First-principles data

r2SCAN meta-GGA predicts that BaFe2As2 (I4/mmm) has a magnetic moment of 0.00 μB per atom.

r²SCAN+U predicts that K2NiF4-type NiRb2F4 has a magnetic moment of 0.00 μB per atom.

r2SCAN meta-GGA gives rhombohedral Gd2CCl (#166) a magnetic moment of 3.66 μB per atom.

r2SCAN meta-GGA gives hexagonal GaZn3GdBaO7 (#186) a magnetic moment of 0.54 μB per atom.

r2SCAN meta-GGA predicts that Cu(HSeO3)2 (P21/c) has a magnetic moment of 0.00 μB per atom.

r²SCAN+U gives Ba2FeTaO6 (Fm-3m) a magnetic moment of 0.00 μB per atom.

r²SCAN+rVV10 gives orthorhombic ZnGdCsTe3 (#63) a magnetic moment of 0.00 μB per atom.

r²SCAN+rVV10 predicts that monoclinic VFeSe4 (#8) has a magnetic moment of 0.14 μB per atom.

r²SCAN+U predicts that triclinic SrCr2P4O14 (#2) has a magnetic moment of 0.29 μB per atom.

r2SCAN meta-GGA predicts that MgRu2O6 (P42/mnm) has a magnetic moment of 0.00 μB per atom.

r²SCAN+U gives CrFeZnO4 spinel (#74) a magnetic moment of 0.29 μB per atom.

r²SCAN+U gives monoclinic V4Ga2O9 (#15) a magnetic moment of 0.00 μB per atom.

r²SCAN+U gives TiNbO4 (C2/m) a magnetic moment of 0.00 μB per atom.

r2SCAN meta-GGA gives AgMg(SO4)2 (P21/c) a magnetic moment of 0.00 μB per atom.

r²SCAN+U gives Ba2WF8 (C2/m) a magnetic moment of 0.18 μB per atom.

r²SCAN+U predicts that trigonal Mo2FeRbO8 (#164) has a magnetic moment of 0.00 μB per atom.

r²SCAN+rVV10 gives monoclinic Cr2MnSe6 (#12) a magnetic moment of 0.84 μB per atom.

r²SCAN+U gives trigonal IrMnSrO6 (#149) a magnetic moment of 0.00 μB per atom.

r²SCAN+U predicts that Fe3O5B ludwigite (#55) has a magnetic moment of 0.00 μB per atom.

r2SCAN meta-GGA gives EuBi2O4Cl (P4/mmm) a magnetic moment of 0.00 μB per atom.

r2SCAN meta-GGA gives LiGdO2 (Pnma) a magnetic moment of 0.00 μB per atom.

r²SCAN+U gives FeSn(BO3)2 (P-1) a magnetic moment of 0.00 μB per atom.

r²SCAN+U+rVV10 predicts that monoclinic Fe3(PO4)2·8H2O (#12) has a magnetic moment of 0.11 μB per atom.

r2SCAN meta-GGA gives hexagonal InY2 (#194) a magnetic moment of 0.00 μB per atom.

r2SCAN meta-GGA predicts that monoclinic Al2Cu2Ba3F16 (#4) has a magnetic moment of 0.00 μB per atom.

r2SCAN meta-GGA gives hexagonal Sc4ZnN3 (#194) a magnetic moment of 0.04 μB per atom.

r²SCAN+rVV10 predicts that monoclinic VRbP2S7 (#5) has a magnetic moment of 0.00 μB per atom.

r2SCAN meta-GGA gives monoclinic CuY4O7 (#12) a magnetic moment of 0.00 μB per atom.

r²SCAN+U gives orthorhombic TiNaRb2F6 (#71) a magnetic moment of 0.10 μB per atom.

r2SCAN meta-GGA predicts that SrCu2(BO3)2 (I-42m) has a magnetic moment of 0.00 μB per atom.

r2SCAN meta-GGA gives murashkoite (FeP) a magnetic moment of 0.00 μB per atom.

r²SCAN+U predicts that tetragonal CrCaF4 (#140) has a magnetic moment of 0.67 μB per atom.